Within DFT (r2SCAN), interstitial N in monoclinic HfO2 (space group P21/c) (net spin 1 μB at charge +2 and 0 μB at charge +1) is found to have a mass-weighted displacement ΔQ between the charge states (+2/+1) of 3.49 amu^½ Å and a largest displacement of an atom between the charge states (+2/+1) of 0.42 Å.
Within r2SCAN+rVV10, SiH2(NHtBu)2 adsorbed on Mo(110), with half a layer of O in threefold hollows (2×1) (non-dissociative adsorption, θ = 0.55 nm⁻²) (remark: at best metastable, as a reacted form is lower in r2SCAN+rVV10) is found to have a shortest bond from adsorbate H to surface Mo of 1.92 Å, a shortest hydrogen bond (N-H···O, from the adsorbate's H to the acceptor) of 1.96 Å, a largest change in Si-H bond length on adsorption of 0.096 Å, a largest change in C-N bond length on adsorption of 0.040 Å and a largest change in Si-N bond length on adsorption of -0.022 Å.
Within PBEsol on rescaled r2SCAN geometries, a free-standing [110] nanowire (d = 0.45 nm) of Ir (space group Fm-3m) (3 atoms per unit cell) (remark: not checked against measurements; the relaxation wasn't fully converged) is found to have an excess energy over the bulk crystal (0 K) of 2.814 eV/atom and an excess energy per nominal surface area (0 K) of 3.57 J/m².
The O atom (of those within 4 Å) whose 1s level changes most at an O vacancy holding one H (charge +1) in Ga-Zn-O in the amorphous phase (Ga:Zn at. ratio 5:1) was studied in LAK on r2SCAN geometries (remark: such values missed their lab check; a learned potential made the glass; some sites include a lasting rearrangement of the glass), where its size of the quadrupole coupling C_Q of ¹⁷O (mean over 6 sites) equals 4.68 MHz, its size of the quadrupole coupling C_Q of ¹⁷O (lowest of 6 sites) equals 3.54 MHz, its size of the quadrupole coupling C_Q of ¹⁷O (highest of 6 sites) equals 5.57 MHz and its scatter (1σ) of the size of the quadrupole coupling C_Q of ¹⁷O (over 6 sites) equals 0.68 MHz.
Interstitial Ni in TiSi2 (space group Fddd) was studied in optB86b-vdW on r2SCAN geometries (remark: not checked against measurements), where its solution energy (against bulk Ni) equals 0.47 eV.
An O atom (bonded to 1 Ga and 3 Zn; 2.75 Å from the defect) at an O vacancy holding one H (charge +1; as H on metal; the missing O was bonded to 1 In, 1 Ga and 1 Zn; nearest metals Ga at 1.8 Å, Zn at 2.0 Å, In at 2.5 Å, Zn at 3.3 Å and In at 3.8 Å) in a-In–Ga–Zn–O with cation ratio In:Ga:Zn = 5:1:6 was studied in DFT (r2SCAN) (remark: such values missed their lab check; a learned potential made the glass), where its quadrupole coupling C_Q of ¹⁷O equals -3.38 MHz and its field-gradient asymmetry η equals 0.42.
Within B2GP-PLYP-D3(BJ)//ωB97X-D3(BJ), the gas-phase dissociative electron attachment e⁻ + GeMe2Cl2 → GeMe2Cl⁻ + Cl (remark: not checked against measurements) is found to have a thermochemical threshold energy at 0 K of 2.28 eV.
the C2H3O2S⁻ anion in water (singlet, protonated at thiol S; ligand, in any protonation state: thioglycolate) was studied in B3LYP-D4/C-PCM with no outer waters, where its S-H bond length of the most positive H equals 1.350 Å and its zero-point energy equals 127.3 kJ/mol.
the reaction TaClBr3(g) + e⁻ → TaBr3(g) + Cl⁻(g) was studied in r2SCAN-D4//ωB97X-D3(BJ) (remark: not checked against measurements; a ground state's spin is unsure), where its thermochemical threshold energy at 0 K equals 0.99 eV.
A zirconium dopant on an aluminum site in 2H-AlN (total magnetization (μB): 1 for q = 0, 2 for q = -1) was studied in hybrid DFT (HSE06) (remark: such values missed their lab check), where its emission width at 0 K (hole capture at charge -1) equals 0.49 eV.
Within r2SCAN+rVV10 on rev-vdW-DF2 geometries, an ordered monolayer of the thiol C10H5F17S (R-SH → RS* + H*, R = 1H,1H,2H,2H-perfluorodecyl, H* on a surface anion) on bare monoclinic ZrO2(-111) (2.25 molecules per nm², 1 per cell) (remark: not checked against measurements) is found to have a reaction energy per molecule (from the uncoated surface and the gas, negative if favourable) of -2.35 eV.
Within DFT (r2SCAN), Mg and Hf co-doped wurtzite Al0.67Sc0.33N (8.33% and 8.33% of cation sites, respectively) (0 GPa, Al24Sc16Hf4Mg4N48 quasirandom supercell, single configuration) (remark: the same calculation in r2SCAN+rVV10 missed its lab check) is found to have an electromechanical coupling kt² of 33.6 %.
Within LDA on r2SCAN+rVV10 geometries, an La_Hf–V_O pair at the 180° domain wall lying in the (010) plane of the polar o-phase (Pca2₁) of HfO2 (with the tetragonal pattern reversed and the polar layers in register, which is locally Pbca, charge +1, defect at (0, 0, 0) and (0.25, -0.25, 0.25) of the non-polar parent's cell, 3-fold O site, one defect per 53 Å² of wall, wall moving with oxygen staying in its cation tetrahedron) (remark: not checked against measurements) is found to have a barrier for the same area of wall without the defect of 1.975 eV.
A phosphorus dopant on a gallium site in ZB GaAs (neutral defects at 1e20 cm⁻³) was studied in PBEsol (partly with r2SCAN force constants) + T-matrix and Boltzmann transport (remark: the same calculation in r2SCAN missed its lab check; from a small supercell, whose images affect the defect strongly; the force constants are rough), where its reduction of the lattice thermal conductivity at 300 K equals 58 % and its added thermal resistivity at 300 K equals 38 m K/kW.
Within LAK on r2SCAN geometries, a metal with a share of the trapped electrons at an O vacancy holding one H (charge -1; with two electrons trapped on metals) in amorphous InGaZnO4 with a low mass density of 4.75 g cm⁻³ (remark: such values missed their lab check; a learned potential made the glass; some sites may ionize in a larger cell; some sites aren't minima in HSE06; most sites are probably less stable than at charge +1) is found to have a size of the quadrupole coupling C_Q of ⁷¹Ga (mean over 5 sites where that is Ga) of 24.5 MHz, a size of the quadrupole coupling C_Q of ⁷¹Ga (lowest of 5 sites where that is Ga) of 10.0 MHz, a size of the quadrupole coupling C_Q of ⁷¹Ga (highest of 5 sites where that is Ga) of 52.7 MHz and a scatter (1σ) of the size of the quadrupole coupling C_Q of ⁷¹Ga (over 5 sites where that is Ga) of 17.6 MHz.
perovskite-structured SrHfO3 (equilibrium Pnma lattice, pseudocubic axes a, b, c from shortest to longest) was studied in DFT (LDA) (remark: the same calculation in r2SCAN+rVV10 missed its lab check), where its soft-mode frequency along a equals 129 cm-1, its soft-mode frequency along b equals 190 cm-1, its soft-mode frequency along c equals 190 cm-1, its soft-mode share of the ionic permittivity along a equals 0.24, its soft-mode share of the ionic permittivity along b equals 0.20 and its soft-mode share of the ionic permittivity along c equals 0.20.
the gas-phase ion-pair formation e⁻ + ZnEtBr → ZnEt⁺ + Br⁻ + e⁻ was studied in B2GP-PLYP-D3(BJ)//ωB97X-D3(BJ) (remark: not checked against measurements), where its thermochemical threshold energy at 0 K equals 7.74 eV.
Within DFT (PBEsol), Rh (space group Fm-3m) (one-dimensional strain normal to (111), laterally clamped) (remark: past the first instability in r2SCAN) is found to have a true tensile stress (at 12% tensile strain) of 39.8 GPa, a true tensile stress (at 15% tensile strain) of 42.8 GPa, a true tensile stress (at 18% tensile strain) of 44.3 GPa, a true tensile stress (at 21% tensile strain) of 44.6 GPa, a true tensile stress (at 24% tensile strain) of 44.1 GPa and a true tensile stress (at 27% tensile strain) of 42.8 GPa.
an isolated pair of neutral Na and Mn atoms (lowest electronic state found, relative to the separate atoms) was studied in scalar-relativistic Hartree-Fock (remark: not checked against measurements), where its interaction energy (2.8 Å apart) equals 0.302 eV.
Within ωB97M(2)//PBE0-D3(BJ), the gas-phase reaction BF3(NHMe2) → BF3 + HNMe2 (remark: this method missed its lab check) is found to have a bond dissociation enthalpy at 298 K of 119.7 kJ/mol.
In-Zn-O in the amorphous phase (In:Zn at. ratio 1:3) (defect-free) was studied in r2SCAN with semicore states (remark: such values missed their lab check; a learned potential made the glass), where its mean size of the quadrupole coupling C_Q of ¹⁷O (mean over 4 quenched samples) equals 2.40 MHz, its mean size of the quadrupole coupling C_Q of ¹⁷O (lowest of 4 quenched samples) equals 2.32 MHz, its mean size of the quadrupole coupling C_Q of ¹⁷O (highest of 4 quenched samples) equals 2.57 MHz, its scatter (1σ) of the mean size of the quadrupole coupling C_Q of ¹⁷O (over 4 quenched samples) equals 0.12 MHz, its mean size of the quadrupole coupling C_Q of ⁶⁷Zn (mean over 4 quenched samples) equals 21.3 MHz and its mean size of the quadrupole coupling C_Q of ⁶⁷Zn (lowest of 4 quenched samples) equals 20.4 MHz.
Within PBEsol at r2SCAN's lattice, a silicon vacancy defect next to a hydrogen interstitial defect in alpha-quartz SiO2 (space group P3221) (charge -3, C1 symmetry, local vibrational mode: the 2nd highest of 3, a bend or wag of H across its bond to O) (remark: may depend on the cell's size and k-points; may lie within the host's longitudinal optical band) is found to have a harmonic wavenumber of 1244 cm-1.
Within rev-vdW-DF2, the reaction Ti(NH)Br4* → TiBr4* + NH* on N/Ti-terminated TiN(100) (remark: this method missed its lab check) is found to have an activation barrier from the adsorbed reactant of 2.12 eV.
isolated Re atom on a suspended pristine 1H-NbS2 monolayer was studied in RPBE on rev-vdW-DF2 geometries (remark: the same calculation in r2SCAN+rVV10 missed its lab check; a second code binds it more weakly), where its binding energy (at its deepest site, against the free atom, positive if bound) equals 5.61 eV and its energy relative to the free atom (at the transition state for passing through) equals -2.86 eV.